Simulation summary

According to r²SCAN, BaPbTi2O6 (space group I4mm) has a formation energy from the elements of -2.97 eV per atom.